DFT results

hybrid DFT (HSE06) predicts that a Zr atom occupying a Hf lattice site paired with N in an interstitial position (Zr(Hf)–Nᵢ) in monoclinic hafnium oxide [P2₁/c] (charge 0, spin 1/2, about C1 symmetry, nucleus: Hf with 7 O at 2.07 to 2.29 Å and 1 N at 2.21 Å, 2.21 Å from the atom with the most spin) (remark: this charge is never the stable one) has a Voronoi atomic spin population ρ of -0.008 electrons and a d contribution to the site's PAW-sphere spin magnetisation of -0.008 electrons. DD-PBE0 on HSE06 geometries gives a Si-on-Hf antisite paired with a Si-on-Hf antisite (Si(Hf)–Si(Hf)) in tetragonal hafnium silicate [I4₁/amd] (charge +1, spin 1/2, about C1 symmetry, nucleus: Hf with 8 O at 1.98 to 2.35 Å, 2.35 Å from the atom with the most spin) a Voronoi atomic spin population ρ of -0.008 electrons. PBEsol on HSE06 geometries predicts that a substitutional In atom paired with Cr in an interstitial position (In(Si)–Crᵢ) in silicon-I (charge 0, spin 5/2, about C3v symmetry, nucleus: Si with 4 Si at 2.35 to 2.36 Å, 4.52 Å from the atom with the most spin, mean of 3 alike) has a Voronoi atomic spin population ρ of 0.011 electrons. r2SCAN on HSE06 geometries gives a W atom occupying a Hf lattice site paired with an Y atom occupying a Hf lattice site (W(Hf)–Y(Hf)) in HZO [Pc] (polar orthorhombic phase, Hf and Zr in alternate (001) planes, charge -1, spin 1, about C1 symmetry, nucleus: Y with 7 O at 2.16 to 2.35 Å, part of the defect, 3.51 Å from the atom with the most spin) a Voronoi atomic spin population ρ of 0.002 electrons. DD-PBE0 on HSE06 geometries predicts that a Sc atom occupying a Si lattice site paired with a native C interstitial (Sc(Si)–Cᵢ) in 4H-silicon carbide (4H polytype, charge 0, spin 1/2, on the quasi-cubic site of Si, about Cs symmetry, nucleus: Sc with 6 C at 2.09 to 2.61 Å, part of the defect, 2.34 Å from the atom with the most spin) has a Voronoi atomic spin population ρ of 0.146 electrons. DD-PBE0 on HSE06 geometries gives a vanadium atom occupying a Ga lattice site in cubic gallium arsenide (charge -1, spin 3/2, about C3v symmetry, nucleus: Ga with 4 As at 2.42 to 2.46 Å, 4.15 Å from the atom with the most spin, mean of 3 alike) a Voronoi atomic spin population ρ of 0.027 electrons. DD-PBE0 on HSE06 geometries predicts that a Co atom occupying a Zr lattice site (Co(Zr)) in baddeleyite (zirconia) (charge -1, spin 2, about C1 symmetry, nucleus: Zr with 7 O at 2.05 to 2.29 Å, 3.82 Å from the atom with the most spin) has a Voronoi atomic spin population ρ of 0.011 electrons. hybrid DFT (HSE06) gives a B atom occupying an Al lattice site paired with a Hf atom occupying an Al lattice site (B(Al)–Hf(Al)) in wurtzite aluminum nitride (charge 0, spin 1/2, about C1 symmetry, nucleus: Al with 4 N at 1.88 to 1.95 Å, 2.87 Å from the atom with the most spin) a Voronoi atomic spin population ρ of 0.096 electrons, a net s-electron spin within the atom's projector augmented-wave sphere of 0.001 electrons, a spin-up minus spin-down p occupation in the atom's PAW sphere of 0.010 electrons and a d contribution to the site's PAW-sphere spin magnetisation of 0.010 electrons. hybrid DFT (HSE06) predicts that an Al atom occupying a La lattice site paired with a F atom occupying an O lattice site (Al(La)–F(O)) in hexagonal lanthanum oxide (charge 0, spin 1/2, on the O site with 6 La at a mean 2.73 Å, about C1 symmetry, nucleus: F with 5 La at 2.56 to 2.91 Å and 1 O at 2.94 Å, part of the defect, 2.72 Å from the atom with the most spin) (remark: the cell is far too small for this state) has a Voronoi atomic spin population ρ of 0.002 electrons. r2SCAN on HSE06 geometries predicts that interstitial H in zinc-blende InP [F-43m] (charge 0, spin 1/2, about C3v symmetry, nucleus: In with 3 P at 2.58 Å, with the most spin) (remark: this charge is never the stable one) has a Voronoi atomic spin population ρ of 0.347 electrons. r2SCAN on HSE06 geometries predicts that a substitutional N atom paired with O in an interstitial position (N(Ge)–Oᵢ) in diamond-cubic germanium (at the measured lattice, charge 0, spin 1/2, about C1 symmetry, nucleus: Ge with 4 Ge at 2.45 Å, 6.17 Å from the atom with the most spin) has a Voronoi atomic spin population ρ of 0.021 electrons. r2SCAN on HSE06 geometries predicts that Ge on Si's site next to S on O's site in alpha-quartz SiO2 [P3221] (charge -1, spin 1/2, about C1 symmetry, nucleus: Si with 4 O at 1.58 to 1.63 Å, 3.22 Å from the atom with the most spin) (remark: a lower, rearranged state exists) has a Voronoi atomic spin population ρ of 0.003 electrons.